Calculated properties

AlN(0001) with 3/4 ML of F (1 ML = one per top-layer Al atom), surface Al atom (bonded to 3 N, and to N of the adsorbate; 1.7 Å below the adsorbate-free surface's top heavy atom) beside intact adsorbed pyridine, adsorbed at a surface density of 1.00 × 10¹⁴ per cm²; HSE06 ΔSCF on r2SCAN+rVV10 geometries (remark: its lab check passed, but had no case like this; the slab has an unscreened polarization field; the slab's own field lowers the top's lines by roughly 0.55 eV against the substrate's; a bond of the surface opens); Al 2p3/2 binding energy shift relative to the substrate peak 0.02 eV